## amorphous InGaZnO4, O atom (neighbours Ga at 1.83 Å (which has 4 O), Zn at 1.89 Å (4 O), Zn at 2.05 Å (5 O)), defect-free, quenched sample 6, 1 eV broadening, energy scale calibrated to ZnO's measured peak
r²SCAN with half a core hole results
remark: such values missed their lab check; a learned potential made the glass
oxygen K-edge XAS onset (0.25 Mb cross-section threshold): 532.13 eV
O K-edge XAS centroid (528–548 eV): 538.96 eV
X-ray absorption peak energy Ep (O K edge, 1st of 3 peaks): 535.1 eV
energy of the 2nd of 3 maxima in the oxygen K-edge X-ray absorption spectrum: 538.0 eV
hν at O K-edge XAS peak 3 of 3: 545.4 eV